tetragonal VTaSi (space group #139) was studied in r2SCAN, where its electronic DOS in a window of about ±0.2 eV centered on the Fermi energy equals 0.764 states/eV per atom.

Within PBEsol, monoclinic FeAuSb4 (space group #10) (-1.5% biaxial strain in the (001) plane) is found to have an electronic DOS in a window of about ±0.2 eV centered on the Fermi energy of 0.437 states/eV per atom, an energy difference ΔE with respect to the unstrained lattice of 6.217 meV atom⁻¹ and a half-trace of the in-plane stress tensor (compression negative) of -3.055 GPa.

Within MS-PBEl, orthorhombic Ir3Pd (space group #59) is found to have an electronic DOS in a window of about ±0.2 eV centered on the Fermi energy of 1.475 states/eV per atom.

Within HSE06, YAu2Al2 (space group I4/mmm) is found to have an electronic DOS in a window of about ±0.2 eV centered on the Fermi energy of 0.385 states/eV per atom.

Within PBEsol+SOC, trigonal Co3AgCu2 (space group #156) is found to have an electronic DOS in a window of about ±0.2 eV centered on the Fermi energy of 0.724 states/eV per atom, a maximum local spin moment of 1.662 μ_B and a magnitude of the largest atomic orbital magnetic moment of 0.091 μ_B.

rhombohedral USn (space group #166) (+1.6% uniaxial strain along [0001]) was studied in r2SCAN, where its electronic DOS in a window of about ±0.2 eV centered on the Fermi energy equals 1.272 states/eV per atom, its mean Fermi speed equals 3.284 10⁵ m/s, its spin polarisation in the vicinity of the Fermi level equals 64.04 %, its maximum local spin moment equals 2.050 μ_B, its energy difference ΔE with respect to the unstrained lattice equals 3.376 meV atom⁻¹ and its uniaxial stress (tension positive) equals 2.724 GPa.

Within PBEsol, tetragonal Ti8Cr (space group #139) is found to have an electronic DOS in a window of about ±0.2 eV centered on the Fermi energy of 1.831 states/eV per atom.

tetragonal PbCdSn2Se4 (space group #139) was studied in AM05, where its electronic DOS in a window of about ±0.2 eV centered on the Fermi energy equals 0.063 states/eV per atom.

Within HSE06, Ca2HfNb3Ir4 (space group C222) is found to have an electronic DOS in a window of about ±0.2 eV centered on the Fermi energy of 0.274 states/eV per atom.

Within HSE12, hexagonal Ca2In (space group #189) (remark: doubtful) is found to have an electronic DOS in a window of about ±0.2 eV centered on the Fermi energy of 0.305 states/eV per atom.

Within optPBE-vdW, monoclinic NbSn2Te3SSe2 (space group #8) is found to have an electronic DOS in a window of about ±0.2 eV centered on the Fermi energy of 0.393 states/eV per atom.

Within BLYP, rock-salt tantalum monocarbide is found to have an electronic DOS in a window of about ±0.2 eV centered on the Fermi energy of 0.335 states/eV per atom and a mean Fermi speed of 9.027 10⁵ m/s.

rhombohedral IrCu5 (space group #155) was studied in optB88-vdW, where its electronic DOS in a window of about ±0.2 eV centered on the Fermi energy equals 0.448 states/eV per atom.

FeTi2Ga2 (space group P4/mbm) (-3% biaxial strain in the (001) plane) was studied in OFR2, where its electronic DOS in a window of about ±0.2 eV centered on the Fermi energy equals 0.576 states/eV per atom, its spin polarisation in the vicinity of the Fermi level equals 1.48 % and its maximum local spin moment equals 1.780 μ_B.

rhombohedral Mg4Pt2Ag (space group #166) (-2.4% biaxial strain in the (0001) plane) was studied in r2SCAN, where its electronic DOS in a window of about ±0.2 eV centered on the Fermi energy equals 0.345 states/eV per atom and its half-trace of the in-plane stress tensor (compression negative) equals -3.791 GPa.

Within r2SCAN+SOC, tetragonal V2Mn3Al (space group #123) (remark: doubtful) is found to have an electronic DOS in a window of about ±0.2 eV centered on the Fermi energy of 0.425 states/eV per atom, a maximum local spin moment of 3.200 μ_B and a magnitude of the largest atomic orbital magnetic moment of 0.022 μ_B.